## monolayer of WSe2, one impact of a neutral 15 eV Ar atom, incident along the normal, aimed at a point 0.1 Å from the highest atom, which is Se, on a line that passes 0.10 Å from Se at the top and 1.81 Å from W 1.7 Å below the top, slab at 0 K, depths below the host's highest atom, negative above it
r²SCAN molecular dynamics results
remark: one trajectory, not a mean
kinetic energy of the slab (at 1.3 fs): 0.00 eV
kinetic energy of the slab (at 8.9 fs): 0.00 eV
kinetic energy of the slab (at 16.6 fs): 0.01 eV
kinetic energy of the slab (at 25 fs): 0.29 eV
kinetic energy of the slab (at 31.4 fs): 2.30 eV
kinetic energy of the slab (at 49.9 fs): 5.59 eV

## bare hex-La2O3(0001), ordered monolayer of the thiol C8H18S (R-SH → RS* + H*, R = octyl, H* on a surface anion), 4.99 molecules/nm², 2 per cell
r²SCAN+rVV10 on rev-vdW-DF2 geometries results
remark: this kind of calculation missed its lab check; such changes were mostly too negative; includes a rearrangement of the surface
change in work function on coating (the step in the vacuum level, with no band bending): -0.20 eV

## Mo(110) with a (2×1) half-layer of O in threefold hollows, gain peak (mostly the up-and-down vibration of H bonded to three Mo) in the infrared difference spectrum (after less before, reacting groups only, field normal to the surface, 20 cm-1 line width) of the step NH3 → NH2* + H* (NH3 dissociates at a bond to H), 1.1 nm² surface cell
r²SCAN+rVV10 results
remark: not checked against measurements; the product may have lower forms
infrared intensity gained (per cell, as that of one line of the same height): 1.6 km/mol

## the reaction CNH2* → NH2* + C* on Al-terminated D023-ZrAl3(110)
rev-vdW-DF2 results
C-N distance in the transition state (breaking bond): 2.13 Å
magnitude of the transition state's imaginary frequency (rigid slab): 310 cm-1
net Bader charge on the adsorbate in the transition state: -2.46 e
zero-point correction to the forward barrier: -0.09 eV

## cubic Y2O3 [Ia-3], Ti on Y's site, on the Y site with 6 O neighbours at a mean 2.28 Å, net spin 0 μB at charge +1 and 1 μB at charge 0
DD-r²SCAN results
remark: from an extrapolated curve; such barriers missed their lab check, and real ones can be far lower
classical capture barrier from the configuration-coordinate curves (electron capture at charge +1): 0.35 eV

## amorphous InGaZnO4 of low density (5.24 g/cm³), O atom (bonded to 1 In, 1 Ga and 2 Zn; 3.17 Å from the defect) at an O vacancy with one H 4.2 Å away (charge -1; as H on metal; the missing O was bonded to 2 In and 1 Zn; the metals nearest to the vacant site are In at 1.6 Å, In at 1.8 Å, Zn at 2.2 Å, Zn at 2.6 Å and In at 3.4 Å)
HSE06 on r²SCAN geometries results
remark: such values missed their lab check; a learned potential made the glass; metals trap two of the electrons, and in HSE06 such forms are almost never as stable as charge +1
quadrupole coupling C_Q of ¹⁷O: 3.26 MHz

## Ga on Si's site near the interface of SiO2 on Si(001) (model 3), distance to interface 2 = 1.6 Å, in a-SiO2, O coordination number 4
DFT-HSE06 results
remark: one site in one model; shallow levels aren't counted
stable charge across the gap of Si: -1 e

## hydroxylated β-Ga2O3(010), with 5.8 terminal OH and 5.8 bridging OH per nm², reaction O-SnCl3* + H2O → O-SnCl2(OH)* + HCl (co-reactant's ligand exchange; following O-H* + SnCl4 → O-SnCl3* + HCl; the grafted Sn is bonded to one O and two OH of the surface), 1.37 nm² cell
HSE06-D3(BJ)//r²SCAN+rVV10 results
remark: not checked against measurements
adsorption energy before reaction (negative if bound): -0.78 eV
reaction energy (from the separated reactants to the separated products): 0.64 eV
reaction energy (from the separated reactants to the separated products, at the best site found): 0.45 eV

## insertion W(CH3)6(g) + SiF2(g) → W(SiF2CH3)(CH3)5(g)
PW6B95-D3(BJ)//ωB97X-D3(BJ) results
remark: the same calculation in ωB97M-V missed its lab check on transition metals' reaction enthalpies
reaction enthalpy at 298 K: -212.3 kJ/mol

## ZB gallium arsenide, vacancy-H pair (V_As–H_i), charge 0, Cs symmetry, local vibrational mode: the 2nd highest of 3, a bend or wag of H across its bond to Ga
DFT-r2SCAN results
remark: the cell may be too small; less sure, as it changed much with one k-point
share of the mode's kinetic energy (on the defect's H): 0.97
angle of the motion from a ⟨110⟩ direction (for the defect's H): 0 degrees

## exchange reaction Ti(CH3)Cl3(g) + BCl3(g) → TiCl4(g) + BCl2CH3(g)
ωB97X-D3(BJ) results
Ti-Cl distance (new bond in the first product): 2.16 Å
Ti-Cl Mayer bond order (new bond in the first product): 1.20
Hirshfeld charge on the Ti in the first product: 0.42 e
B-C distance (new bond in the second product): 1.56 Å
B-C Mayer bond order (new bond in the second product): 1.21
Hirshfeld charge on the B in the second product: 0.18 e

## SiO2 on Si0.5Ge0.5(001) strained to Si, O vacancy (charge 0; 0.4 Å into the Si0.5Ge0.5 from the interface; nearest its centre are Si at 1.4 Å, Si at 1.4 Å and O at 2.5 Å) in a stack
PBEsol on HSE06 geometries results
remark: atoms' shifts narrowly missed their lab check; one small model of the interface; the alloy is an ordered stand-in
initial-state O 1s binding-energy shift caused by the defect (one atom 3.3 Å from the defect's centre): 0.06 eV
initial-state Ge 2p binding-energy shift caused by the defect (one atom 3.3 Å from the defect's centre): 0.03 eV
initial-state Ge 2p binding-energy shift caused by the defect (one atom 3.7 Å from the defect's centre): -0.03 eV
initial-state Si 2p binding-energy shift caused by the defect (one atom 3.8 Å from the defect's centre): -0.01 eV
initial-state Si 2p binding-energy shift caused by the defect (one atom 3.9 Å from the defect's centre): -0.05 eV
initial-state Si 2p binding-energy shift caused by the defect (one atom 4.1 Å from the defect's centre, the lower in value of 2 sorts there): -0.01 eV